| formula | space group | functional | remark | ΔEf [eV atom⁻¹] |
|---|---|---|---|---|
| trigonal TaMoSi₂C₄ | P3m1 | HSE06 | doubtful: it includes the strain energy of another functional's geometry | 0.12 |
| monoclinic Pt₃Sn₄ | C2/m | r2SCAN+SOC | - | -0.44 |
| trigonal SrScPt₂Ga₂ | P3̄m1 | N12 | doubtful: it includes the strain energy of another functional's geometry | -0.88 |
| tetragonal Ir₄Ni | I4/m | PET-OMat-S (machine-learned potential) | - | -0.01 |
| orthorhombic CuNiAl₃ | Cmcm | OFR2 | - | -0.29 |
| GeSb3 | R-3m | r2SCAN | - | 0.11 |
| BeHg3Te4 | I-42m | HSE06 | - | -0.31 |
| V8Mo3WNi4 | I4/mmm | HSE06 | - | 0.00 |
| monoclinic KRb₂Tl₃I₆ | C2/m | r2SCAN | - | -1.35 |
| rhombohedral Mg₂Pb₂SnS₅ | R3̄m | MACE-MPA-0 (machine-learned potential) | - | -0.81 |
| trigonal In₂Ga₂PSb₃ | P3m1 | PET-OMat-S (machine-learned potential) | - | -0.13 |
| SrPb3Ti2O8 | Amm2 | PBEsol | - | -2.28 |
| Na2InGaSe4 | I-4 | PBEsol | - | -0.80 |
| NiCuSn2 | P-3m1 | HSE06 | doubtful: it includes the strain energy of another functional's geometry | -0.16 |
| tetragonal Mo₂NiPd₁₁Zn₂ | I4/mmm | PET-OMat-S (machine-learned potential) | - | -0.23 |
| rhombohedral LaYP₂ | R3̄m | r2SCAN | - | -1.84 |
| Mo8Cr | I4/mmm | vdW-DF-C09 | doubtful: it includes the strain energy of another functional's geometry | 0.03 |
| ZnHfN2 | R-3m | PBEsol | - | -1.02 |
| triclinic Ta₈PdPt | P1̄ | rVV10 | doubtful: it includes the strain energy of another functional's geometry | -0.15 |
| Sr5Ca3Ni2S12 | R32 | PBEsol | - | -1.53 |
| tetragonal Hf₃Si₂ | P4/mbm | LDA | doubtful: it includes the strain energy of another functional's geometry | -0.85 |
| monoclinic Zr₄Ta₂C₅ | C2/m | r2SCAN | - | -0.98 |
| Tl2ZrSe3 | P21/m | HSE06 | - | -1.03 |
| tetragonal ytterbium nickel borocarbide | I4/mmm | PBEsol | - | -0.49 |